First-principles data

With DD-PBE0, we obtain for self-trapped holes (a peroxide at charge +2) in amorphous InGaZnO4 (cooled at 3 K/ps) (Fermi level at the conduction band minimum, against the perfect film) (remark: a learned potential made the glass; not checked against measurements, and a related check on crystals missed) a standard deviation over sites at the top of the valence band of the formation energy (charge +2) of 0.33 eV.
Calculations on a peroxide defect formed by hole self-trapping (charge state +2) in amorphous In-Ga-Zn-O (In:Ga:Zn = 3:2:1) (Fermi level at the conduction band minimum, against the perfect film) with DD-PBE0 (remark: a learned potential made the glass; not checked against measurements, and a related check on crystals missed) yield a standard deviation over sites at the top of the valence band of the formation energy (charge +2) of 0.34 eV.